When the gas-phase abstraction Ru(CH3)Cp(CO)2 + NH2 → Ru(CH2)Cp(CO)2 + NH3 is calculated with PBE0-D3(BJ)//ωB97X-D3(BJ) (remark: the same calculation in ωB97M-V missed its lab check on activation energies), the ΔH‡(298 K) relative to separated reactants on the doublet surface is 2.2 kJ/mol. When the gas-phase protolysis Pt(CH3)2Cp(OH) + H2O → Pt(CH3)Cp(OH)2 + CH4 is calculated with ωB97M-V//ωB97X-D3(BJ) (remark: this method missed its lab check on activation energies; part of the path wasn't followed, so the barrier may be higher), the singlet TS enthalpy relative to isolated reactants (T = 298 K) is 171.9 kJ/mol. We ran CCSD(T)//ωB97X-D3(BJ) on the ligand redistribution Ta(CH3)3Cl2(g) + GeH4(g) → TaH(CH3)2Cl2(g) + GeH3CH3(g) (remark: not checked against measurements; its basis overbinds saddles with such heavy atoms, so the barrier is probably too low) and found that its singlet TS enthalpy relative to isolated reactants (T = 298 K) is 133.6 kJ/mol. When the gas-phase conversion of Sn(CH3)F3 to SnF4 via protonolysis by HF with release of CH4 is calculated with ωB97M-V//ωB97X-D3(BJ) (remark: this method missed its lab check on activation energies), the singlet TS enthalpy relative to isolated reactants (T = 298 K) is 117.5 kJ/mol. When the gas-phase insertion BBr3 + SiF2 → BBr2SiBrF2 is calculated with r2SCAN-D4//ωB97X-D3(BJ) (remark: the same calculation in ωB97M-V missed its lab check on activation energies), the singlet TS enthalpy relative to isolated reactants (T = 298 K) is -3.9 kJ/mol. When the gas-phase protolysis ScCp2Cl + HCOOH → Sc(HCOO)Cp2 + HCl is calculated with PW6B95-D3(BJ)//ωB97X-D3(BJ) (remark: the same calculation in ωB97M-V missed its lab check on activation energies; the saddle lies below the separated products), the singlet TS enthalpy relative to isolated reactants (T = 298 K) is -29.3 kJ/mol. When the ligand redistribution Ti(CH3)I3(g) + Al(CH3)3(g) → Ti(CH3)2I2(g) + Al(CH3)2I(g) is calculated with PW6B95-D3(BJ)//ωB97X-D3(BJ) (remark: not checked against measurements; the saddle lies below the separated products; a lower saddle may exist), the singlet TS enthalpy relative to isolated reactants (T = 298 K) is -17.5 kJ/mol. We ran r2SCAN-D4//ωB97X-D3(BJ) on the gas-phase protolysis TaBr3I2 + HI → TaBr2I3 + HBr (remark: the same calculation in ωB97M-V missed its lab check on activation energies) and found that its singlet TS enthalpy relative to isolated reactants (T = 298 K) is 14.3 kJ/mol. We ran PW6B95-D3(BJ)//ωB97X-D3(BJ) on the gas-phase oxidative addition Ir(EtCp)(CO) + H2O → IrH(EtCp)(OH)(CO) (remark: the same calculation in ωB97M-V missed its lab check on activation energies; strong spin-orbit coupling is left out) and found that its singlet TS enthalpy relative to isolated reactants (T = 298 K) is -28.7 kJ/mol. When the gas-phase ligand exchange Ru(CH2CHCH2)2(1,5-cyclooctadiene) + Si2H6 → RuH(CH2CHCH2)(1,5-cyclooctadiene) + CH2CHCH2SiH2SiH3 (cod: 1,5-cyclooctadiene) is calculated with PW6B95-D3(BJ)//ωB97X-D3(BJ) (remark: not checked against measurements), the singlet TS enthalpy relative to isolated reactants (T = 298 K) is 101.9 kJ/mol. When the gas-phase ligand exchange WH2Cp2 + AlI3 → WHCp2I + AlHI2 is calculated with PW6B95-D3(BJ)//ωB97X-D3(BJ) (remark: not checked against measurements; the saddle lies below the separated products), the singlet TS enthalpy relative to isolated reactants (T = 298 K) is 16.4 kJ/mol. We ran ωB97M-V//ωB97X-D3(BJ) on the gas-phase ligand exchange Rh(hfac)(CO)2 + SiH(CH3)3 → RhH(CO)2 + Si(CH3)3(OC(CF3)(CHC(CF3)(O))) (hfac: hexafluoroacetylacetonate) (remark: not checked against measurements) and found that its singlet TS enthalpy relative to isolated reactants (T = 298 K) is 88.9 kJ/mol. When the gas-phase conversion of TaBr5 to Ta(OOH)Br4 via protonolysis by H2O2 with release of HBr is calculated with PW6B95-D3(BJ)//ωB97X-D3(BJ) (remark: the same calculation in ωB97M-V missed its lab check on activation energies), the singlet TS enthalpy relative to isolated reactants (T = 298 K) is 14.3 kJ/mol. When the ligand redistribution HfH2(CH3O)2(g) + SiH4(g) → HfH3(CH3O)(g) + SiH3OCH3(g) is calculated with ωB97M-V//ωB97X-D3(BJ) (remark: not checked against measurements; the saddle lies below the separated products), the singlet TS enthalpy relative to isolated reactants (T = 298 K) is 57.0 kJ/mol. When the ligand redistribution Ta(CH3)3I2(g) + Al(CH3)3(g) → Ta(CH3)4I(g) + Al(CH3)2I(g) is calculated with r2SCAN-D4//ωB97X-D3(BJ) (remark: not checked against measurements; the saddle lies below the separated products; a lower saddle may exist), the singlet TS enthalpy relative to isolated reactants (T = 298 K) is -11.0 kJ/mol. When the gas-phase protonolysis SiH3N(CH3)2 + CH3SH → SiH2(N(CH3)2)(SCH3) + H2 is calculated with PW6B95-D3(BJ)//ωB97X-D3(BJ) (remark: the same calculation in ωB97M-V missed its lab check on activation energies), the singlet TS enthalpy relative to isolated reactants (T = 298 K) is 147.9 kJ/mol. We ran PW6B95-D3(BJ)//ωB97X-D3(BJ) on the ligand redistribution CoCl2(g) + SiH2Cl2(g) → CoHCl(g) + SiHCl3(g) (remark: not checked against measurements; the saddle lies below the separated products) and found that its enthalpic barrier on the quartet potential energy surface at 298 K with respect to infinitely separated reactants is 38.2 kJ/mol. When the gas-phase reaction Ru(cyclo[CHCHCHCHN])(EtCp) + C6H5OH → Ru(OC6H5)(cyclo[CHCHCHCHN]) + EtCpH (second reactant: a molecular model of a phenolic hydroxyl; surface modeled: an oxidised carbon mask, or a resist; EtCpH: 1-ethylcyclopentadiene) is calculated with PBE0-D3(BJ)//ωB97X-D3(BJ) (remark: not checked against measurements; the saddle lies below the separated products; part of the path wasn't followed, so the barrier may be higher), the singlet TS enthalpy relative to isolated reactants (T = 298 K) is 172.9 kJ/mol. When the gas-phase protolysis SiH(CH3)(OH)2 + H2O → SiH(OH)3 + CH4 is calculated with PBE0-D3(BJ)//ωB97X-D3(BJ) (remark: the same calculation in ωB97M-V missed its lab check on activation energies), the singlet TS enthalpy relative to isolated reactants (T = 298 K) is 141.6 kJ/mol. We ran ωB97M-V//ωB97X-D3(BJ) on the protonolysis reaction IrCl3 + (CH3)3CNH2 → Ir((CH3)3CNH)Cl2 + HCl in the gas phase (remark: this method missed its lab check on activation energies; strong spin-orbit coupling is left out) and found that its singlet TS enthalpy relative to isolated reactants (T = 298 K) is -18.5 kJ/mol. We ran r2SCAN-D4//ωB97X-D3(BJ) on the gas-phase conversion of WF6 to WBrF5 via protonolysis by HBr with release of HF (remark: the same calculation in ωB97M-V missed its lab check on activation energies; part of the path wasn't followed, so the barrier may be higher) and found that its singlet TS enthalpy relative to isolated reactants (T = 298 K) is 93.9 kJ/mol. We ran ωB97M-V//ωB97X-D3(BJ) on the gas-phase abstraction Ru(cod)(CO)3 + H → Ru(cyclo[CH2CH2CHCHCH2CHCHCH])(CO)3 + H2 (cod: 1,5-cyclooctadiene) (remark: this method missed its lab check on activation energies) and found that its ΔH‡(298 K) relative to separated reactants on the doublet surface is 13.5 kJ/mol. We ran PBE0-D3(BJ)//ωB97X-D3(BJ) on the gas-phase reaction of CoH(PF3)3 with SiH2Cl2 giving the oxidative-addition product CoH(SiH2Cl)Cl(PF3)3 (remark: the same calculation in ωB97M-V missed its lab check on activation energies) and found that its singlet TS enthalpy relative to isolated reactants (T = 298 K) is -16.9 kJ/mol. When the gas-phase oxidative addition IrH(PF3)3 + CH4 → IrH2(CH3)(PF3)3 is calculated with ωB97M-V//ωB97X-D3(BJ) (remark: this method missed its lab check on activation energies), the singlet TS enthalpy relative to isolated reactants (T = 298 K) is 44.5 kJ/mol. When the abstraction reaction GeH4 + CF3 → GeH3 + CHF3 in the gas phase is calculated with PBE0-D3(BJ)//ωB97X-D3(BJ) (remark: the same calculation in ωB97M-V missed its lab check on activation energies), the ΔH‡(298 K) relative to separated reactants on the doublet surface is 0.7 kJ/mol. We ran ωB97M-V//ωB97X-D3(BJ) on the gas-phase protolysis Ru(acac)2(CO)2 + N2H4 → Ru(NH2NH)(acac)(CO)2 + Hacac (Hacac: acetylacetone (enol), acac: acetylacetonate) (remark: this method missed its lab check on activation energies) and found that its singlet TS enthalpy relative to isolated reactants (T = 298 K) is 82.2 kJ/mol. We ran ωB97M-V//ωB97X-D3(BJ) on the protonolysis reaction InCl3 + CH3C(O)OH → In(CH3C(O)O)Cl2 + HCl in the gas phase (remark: this method missed its lab check on activation energies; the saddle lies below the separated products) and found that its singlet TS enthalpy relative to isolated reactants (T = 298 K) is -12.3 kJ/mol. When the gas-phase conversion of Mo(CH3O)2Cl3 to Mo(CH3O)3Cl2 via protonolysis by CH3OH with release of HCl is calculated with r2SCAN-D4//ωB97X-D3(BJ) (remark: the same calculation in ωB97M-V missed its lab check on activation energies; the saddle lies below the separated products), the ΔH‡(298 K) relative to separated reactants on the doublet surface is -25.5 kJ/mol. We ran ωB97M-V//ωB97X-D3(BJ) on the gas-phase reaction CoCp(CO)2 + Si(OH)(OSiH3)3 → Co(OH)(CO)2 + Si(OSiH3)3(cyclo[CHCHCHCHCH]) (second reactant: a molecular model of a lone silanol; surface modeled: silica) (remark: not checked against measurements; the saddle lies below the separated products; another of the model's groups binds in the highest saddle, which may lie too low) and found that its activation enthalpy at 298 K relative to the separated reactants on the triplet surface is 136.6 kJ/mol. When the gas-phase oxidative addition of Cl2 to Rh(Me-amd)(CO)2, giving Rh(Me-amd)Cl2(CO)2 (Me-amd: N,N'-dimethylacetamidinate) is calculated with r2SCAN-D4//ωB97X-D3(BJ) (remark: the same calculation in ωB97M-V missed its lab check on activation energies; spin-contaminated), the singlet TS enthalpy relative to isolated reactants (T = 298 K) is 1.8 kJ/mol. When the protonolysis reaction ReF6 + (CH3)3CNH2 → Re((CH3)3CNH)F5 + HF in the gas phase is calculated with PW6B95-D3(BJ)//ωB97X-D3(BJ) (remark: the same calculation in ωB97M-V missed its lab check on activation energies; strong spin-orbit coupling is left out), the ΔH‡(298 K) relative to separated reactants on the doublet surface is 42.8 kJ/mol. We ran PW6B95-D3(BJ)//ωB97X-D3(BJ) on the gas-phase conversion of Ta(CH3O)Cl4 to Ta(CH3O)2Cl3 via protonolysis by CH3OH with release of HCl (remark: the same calculation in ωB97M-V missed its lab check on activation energies) and found that its singlet TS enthalpy relative to isolated reactants (T = 298 K) is -9.2 kJ/mol.